{"formula": "thermal ALD of W on W(110) from WBr5, then N2H4", "case": "doses: 10 Pa for 2 s then 100 Pa for 10 s, with 5 s purges", "xc": "a mean-field microkinetic model on rev-vdW-DF2 (worse than guessing on published processes)", "remark": "this model missed its lab check; saturation is unsure, as dense layers rebuild the surface; no growth of W; that may be false, as this functional puts deposition too far uphill", "net growth per cycle (GPC) of W at 400 °C [atoms/nm²]": 0.00}